First-principles data

Crystal; Symmetry; System; Theory; Remark; Classical barrier to electron trapping by the defect in charge state +1, from configuration-coordinate curves [eV]
monoclinic hafnia; #14; As-on-O substitution (As_{O}), on the O site with 3 Hf neighbours at a mean 2.08 Å, net spin 0 μB at charge +1 and 1 μB at charge 0; HISS; "it has rearranged away from the named sites; a lower electronic state was found; one charge is never the lowest (negative U); from an extrapolated curve; such barriers missed their lab check, and real ones can be far lower"; 0.05